Computed values

1. Pt₂MoSi₂Ge, slab model of the (010) surface, thickness: approx. 9 Å, indexing: ordered cell, substitution: V for outermost Si: r²SCAN work function 3.72 eV
2. Al₃Mn₄, slab model of the (001) surface, slab thickness ca. 10 Å, Miller indices {100} referred to the underlying cubic lattice: LDA work function 3.85 eV
3. Al₃Zr₂ in Fdd2, no. 43, (100) surface plane, film thickness 7.2 Å: r²SCAN work function 3.86 eV
4. Ir₂LaB₂C in I4/mmm, no. 139, (100) surface plane, film thickness 3.8 Å: HSE06 work function 4.05 eV
5. PtZr₄Si in P4/mcc, no. 124, (101) surface plane, film thickness 6.2 Å: WC work function 3.19 eV
6. NbTaTi in I4mm, no. 107, (100) surface plane, film thickness 6.5 Å: r²SCAN (remark: doubtful: the cells may differ in a second way, such as a distortion that only some of them made, so their differences needn't come from the stated change) work function 3.69 eV
7. Zr2CuSi4 in Cmcm, (001) surface, 7.3 Å film: EV93 work function 3.91 eV
8. Ga₂Ag₂MgSr in P-3m1, no. 164, (10-10) surface plane, film thickness 11.6 Å: AM05 work function 3.81 eV
9. IrTiGe in Pnma, no. 62, (010) surface plane, film thickness 3.9 Å: r²SCAN work function 4.54 eV
10. ZnPt₅Mn₂ in Pbam, no. 55, (100) surface plane, film thickness 8.1 Å: r²SCAN work function 4.61 eV
11. Mo₂WGe₆ in Immm, no. 71, (010) surface plane, film thickness 16.4 Å: HSE06 work function 4.47 eV
12. AlIrNbLi in F-43m, no. 216, (110) surface plane, film thickness 10.8 Å: PBEsol work function 3.79 eV
13. Au2SiTe4 in I-42m, (101) surface, 15.6 Å film: r2SCAN+SOC work function 5.09 eV
14. Sn₂CuPdLa in P2₁/m, no. 11, (010) surface plane, film thickness 13.4 Å: MGGAC work function 4.21 eV
15. InAuSb in F-43m, no. 216, (110) surface plane, film thickness 4.7 Å: PBEsol work function 4.47 eV
16. GaAg₂SrS₄ in I-42m, no. 121, (100) surface plane, film thickness 6.7 Å: r2SCAN+D3(BJ) work function 6.32 eV
17. PtYP in P-6m2, no. 187, (11-20) surface plane, film thickness 12.2 Å: PBEsol work function 4.12 eV
18. MoWTa₆ in I4/mmm, no. 139, (100) surface plane, film thickness 4.6 Å: r²SCAN work function 4.66 eV
19. Pd₈MnV₂, slab model of the (100) surface, thickness: approx. 13 Å, indexing: ordered cell, substitution: Ag for outermost Pd: HSE06 (remark: doubtful) work function 3.80 eV
20. pilsenite (Bi₄Te₃), (11-20) surface plane, film thickness 4.5 Å: PBEsol (remark: doubtful) work function 3.96 eV
21. Sc3AuAl2 in P4/mmm, (110) surface, 7.2 Å film: AM05 work function 3.52 eV
22. Pd₄ScAs₂ in P4₂/mnm, no. 136, (001) surface plane, film thickness 4.0 Å: HSE06 work function 4.85 eV
23. Y2Hf2N3 in C2/m, (010) surface, 5.0 Å film: HISS work function 2.95 eV
24. BiRh₆Mg₅, slab model of the (010) surface, ≈13-Å-thick layer, film plane {110} in the underlying cubic frame, outermost Mg exchanged for Cd: HSEsol work function 4.60 eV
25. Nb₂Te in C2/m, no. 12, (110) surface plane, film thickness 10.2 Å: HISS work function 3.69 eV
26. NiCoRu in Pmm2, no. 25, (010) surface plane, film thickness 12.5 Å: r²SCAN (remark: doubtful) work function 4.67 eV
27. Zn₅Ir₂La₅ in C2/m, no. 12, (100) surface plane, film thickness 11.5 Å: r2SCAN+D3(BJ)-ATM work function 2.61 eV
28. AlPd in P2₁3, no. 198, (110) surface plane, film thickness 3.4 Å: PBEsol work function 4.44 eV
29. Zn₄Ag₃Co in P4/mmm, no. 123, (110) surface plane, film thickness 10.1 Å: r²SCAN work function 4.50 eV
30. BaLa3, (11-20) film, about 11 Å thick, with Sr for the outermost Ba: HSE06 work function 2.76 eV
31. Au₃V in P4/nmm, no. 129, (001) surface plane, film thickness 13.3 Å: r²SCAN work function 5.01 eV
32. Pd₃Ti₂ in Cmcm, no. 63, (100) surface plane, film thickness 14.1 Å: vdW-DF2 work function 5.20 eV